Computed values

formula	space group	theory	Drude plasma frequency [eV]	root mean square electron velocity on the Fermi surface [×10⁶ m/s]	N(E$_F$) for both spins [per eV per atom]	electron–phonon coupling constant λ	transport e-ph coupling strength (λ$_{tr}$)	median phonon energy weighted by α_tr²F(ω)/ω [meV]
PrPtSn	Pnma	r²SCAN	3.4	0.44	0.54	0.50	0.52	9.4